First-principles data

crystal & space group & system & functional & remark & result \\
\hline
BaAg2VS4 & I222 & (010) surface, 3.5 Å film & PET-OMat-S (machine-learned potential) & - & surface formation energy 0.22 J/m² \\
L12 Fe3Pt & Pm-3m & (311) surface, 6.6 Å film & PBEsol & - & net spin moment 2.20 μB per atom \\
Au$_{3}$Zr$_{2}$Mg & - & (101) thin film, ~12 Å slab cut parallel to the {301} planes of the tetragonal parent structure & vdW-DF-C09 & - & theoretical bandgap 0.00 eV \\
Sn$_{5}$Ge$_{2}$Si$_{5}$ & P1 & neutral Si vacancy (next to 2 Ge, 1 Si and 1 Sn), 24-atom supercell, elemental reference states & HSE06 & doubtful: it includes the strain energy of another functional's geometry & formation enthalpy 1.53 eV \\
CuMgP & P6$_{3}$mc & (11-20) surface, 3.9 Å thick film & r2SCAN+rVV10 & - & EA 3.76 eV \\
Sc2Rh5ZnB2 & P4/mbm & neutral B-on-Zn antisite, 40-atom cell, from the pure elements & r2SCAN+SOC & doubtful: it includes the strain energy of another functional's geometry & formation enthalpy 1.35 eV \\
Rb2HgGeSe4 & I-4 & (100) surface, 11.6 Å film & LDA & doubtful: it includes the strain energy of another functional's geometry & surface formation energy 0.25 J/m² \\
AgAuCaSr & F-43m & (110) surface, 5.2 Å thick film & PBEsol & - & work function Φ 2.44 eV \\
Zn3SnSi2O9 & C2 & - & HSE06 & - & theoretical bandgap 3.47 eV \\
Ti$_{3}$GeC & Cmcm & - & r2SCAN+SOC & - & atomic volume 13.8 Å³/atom \\
AlY & Cmcm & (001) surface, 4.4 Å thick film & r2SCAN & - & work function Φ 3.36 eV \\
NiLuLiGe & F-43m & - & PET-OMat-S (machine-learned potential) & - & ΔE$_{f}$ -0.57 eV per atom \\
RbClF & I4/mmm & neutral F interstitial, 30-atom cell & r2SCAN & - & total magnetic moment per cell 1 μB; maximum atom-resolved spin moment 0.485 μB \\
IrZr & Cmcm & (001) surface, 6.5 Å thick film & HSE06 & - & theoretical bandgap 0.00 eV \\
Rh$_{2}$SrSiAs & I4mm & (100) surface, 8.2 Å thick film & MS-B86bl & - & average DOS within approximately ±0.2 eV of the Fermi level 0.549 states/eV per atom \\
Bi$_{2}$La$_{2}$Mg$_{2}$O & I4/mmm & - & r2SCAN & - & average DOS within approximately ±0.4 eV of the Fermi level 0.438 states/eV per atom \\
ordered Ta$_{0.5}$Nb$_{0.5}$Co$_{4}$Al & P3m1 & neutral Al vacancy (next to 3 Al, 12 Co and 1 Ta), simulation box of 36 atoms & PBEsol & - & average DOS within approximately ±0.4 eV of the Fermi level 1.255 states/eV per atom; spin polarization near E$_{F}$ -12.91 %; total magnetic moment per cell 10.56 μB; maximum atom-resolved spin moment 0.941 μB \\
PtHgCl$_{6}$ & C2/m & - & rVV10 & - & electron effective mass 1.24 mₑ \\
TaFeRa$_{2}$O$_{6}$ & Fm-3m & substitutional N on the O site, 1 out of 24 & PBEsol & not the ground state & theoretical HOMO-LUMO energy gap ΔE$_{HL}$ 0.000 eV \\
CaAu2Si2 & I4/mmm & (100) surface, 6.5 Å film & PBEsol & - & surface formation energy 1.06 J/m² \\
BiGa$_{3}$ & P6$_{3}$/mmc & (10-10) surface, 17.1 Å thick film & r2SCAN & - & work function Φ 4.09 eV \\
Pt$_{4}$V & I4/m & (110) surface, 4.3 Å thick film & HSE06 & doubtful: it includes the strain energy of another functional's geometry & surface formation energy 2.35 J/m² \\
VCo2NiSi5 & P3m1 & - & vdW-DF-C09 & - & average DOS within approximately ±0.2 eV of the Fermi level 0.248 states/eV per atom \\
Sr2Pd4ZnP3 & P-4m2 & Cu substituting for Pd (site 1 of 3), 1 in 16 & r2SCAN & - & substitutional energy 0.56 eV \\